Computed values

| crystal | case | theory | remark | result |
|---|---|---|---|---|
| amorphous-phase InGaZnO4 | O atom (bonded to 1 In, 1 Ga and 2 Zn; 3.36 Å from the defect) at an O vacancy (charge 0; the missing O was bonded to 2 Ga and 1 Zn; nearest metals Ga at 2.3 Å, Zn at 2.7 Å, Ga at 3.1 Å, Ga at 3.2 Å and Zn at 3.5 Å) | r²SCAN | such values missed their lab check; a learned potential made the glass; includes a lasting rearrangement of the glass | ¹⁷O NMR quadrupolar coupling parameter C_Q -1.95 MHz; asymmetry parameter of the nuclear quadrupole interaction 0.65 |
| amorphous In-Ga-Zn oxide (In:Ga:Zn = 1:1:2) | O atom (bonded to 1 In and 3 Zn at 1.90 to 2.22 Å), defect-free, quenched sample 4 | LAK on r2SCAN geometries | such values missed their lab check; a learned potential made the glass | ¹⁷O NMR quadrupolar coupling parameter C_Q 4.16 MHz |
| amorphous multicomponent oxide with In, Ga and Zn cations in a mole ratio of 1:1:4 | O atom (bonded to 1 In and 3 Zn; 4.00 Å from the defect) at an O vacancy holding two H (charge +2; as one H on metal and a hydroxyl; the missing O was bonded to 2 Ga and 1 Zn; nearest metals Ga at 1.8 Å, Zn at 1.9 Å, Ga at 2.0 Å, Ga at 3.2 Å and Ga at 3.4 Å) | LAK on r2SCAN geometries | such values missed their lab check; a learned potential made the glass | ¹⁷O NMR quadrupolar coupling parameter C_Q 1.71 MHz |
| amorphous multicomponent oxide with In, Ga and Zn cations in a mole ratio of 2:3:1 | O atom (bonded to 1 In and 2 Ga at 1.87 to 2.17 Å), defect-free, quenched sample 1 | r2SCAN with semicore states | such values missed their lab check; a learned potential made the glass | ¹⁷O NMR quadrupolar coupling parameter C_Q 4.21 MHz |
| amorphous multicomponent oxide with In, Ga and Zn cations in a mole ratio of 1:3:6 | O atom (bonded to 1 In and 3 Zn at 1.98 to 2.09 Å), defect-free, quenched sample 1 | HSE06 on r2SCAN geometries | such values missed their lab check; a learned potential made the glass; the sign means little, as η is near 1 | ¹⁷O NMR quadrupolar coupling parameter C_Q -2.01 MHz |
| amorphous Ga-Zn oxide (Ga:Zn = 5:1) | O atom (bonded to 1 Ga and 3 Zn; 2.69 Å from the defect) at an O vacancy (charge +2; the missing O was bonded to 3 Ga and 1 Zn; nearest metals Ga at 2.1 Å, Ga at 2.3 Å, Ga at 2.8 Å, Zn at 2.9 Å and Ga at 3.1 Å) | HSE06 on r2SCAN geometries | such values missed their lab check; a learned potential made the glass; includes a lasting rearrangement of the glass | ¹⁷O NMR quadrupolar coupling parameter C_Q -2.80 MHz |
| amorphous InZnO_x (In/Zn = 1/3) | O atom (bonded to 2 In and 2 Zn at 2.01 to 2.15 Å), defect-free, quenched sample 4 | r2SCAN with semicore states | such values missed their lab check; a learned potential made the glass | ¹⁷O NMR quadrupolar coupling parameter C_Q -1.53 MHz |
| amorphous multicomponent oxide with In, Ga and Zn cations in a mole ratio of 5:1:3 | O atom (bonded to 4 In; 2.96 Å from the defect) at an O vacancy (charge 0; the missing O was bonded to 3 In and 1 Zn; nearest metals In at 1.7 Å, In at 1.9 Å, Zn at 2.2 Å, In at 2.7 Å and In at 3.5 Å) | LAK on r2SCAN geometries | such values missed their lab check; a learned potential made the glass | ¹⁷O NMR quadrupolar coupling parameter C_Q 2.40 MHz |